Computed values

Task: estimate the PBEsol result for Ge2SeTe (space group P4/mmm).
Answer: cell volume per atom 23.6 Å³ per atom

Task: estimate the EAM (force field) result for Mo3Ti (space group R-3m).
Answer: cell volume per atom 16.0 Å³ per atom

Task: estimate the PBE+U result for Ti2PbSrO6 (space group Pmm2).
Answer: cell volume per atom 12.6 Å³ per atom

Q: What does r2SCAN give for Pb3Se2Te (space group C2/m) (Immm order)?
A: The cell volume per atom is 31.3 Å³ per atom.

Task: estimate the rigid-ion Morse (force field) result for ordered Ba0.5Sr0.5TiO3 (space group Cm) (+2% biaxial strain in the (001) plane) (remark: doubtful).
Answer: cell volume per atom 12.7 Å³ per atom

Q: What does PET-MAD-S 1.6 (machine-learned potential) give for V2Zr4HfN7 (space group Cm) (+1% biaxial strain in the (001) plane)?
A: The cell volume per atom is 11.3 Å³ per atom.

Task: estimate the MACE-MPA-0 (machine-learned potential) result for Fe7Co (space group P2/m) (-1% uniaxial strain along [010]).
Answer: cell volume per atom 11.8 Å³ per atom

Task: estimate the MACE-MPA-0 (machine-learned potential) result for Sr2ZrNbO6 (space group P4/mmm) (started as P4mm).
Answer: cell volume per atom 14.2 Å³ per atom

Q: What does PET-OMat-S (machine-learned potential) give for HfTaFe4 (space group P63mc) (-1.5% biaxial strain in the (0001) plane)?
A: The cell volume per atom is 13.2 Å³ per atom.

Task: estimate the PBE result for Ga2InBiO6 (space group R-3) (R-3 order with 100% unlike pairs).
Answer: cell volume per atom 12.4 Å³ per atom

Q: What does PET-OMat-S (machine-learned potential) give for PdCoGe2 (space group P21)?
A: The cell volume per atom is 14.3 Å³ per atom.

Q: What does PBE give for ordered AlP0.5As0.5 (space group R3m)?
A: The cell volume per atom is 22.1 Å³ per atom.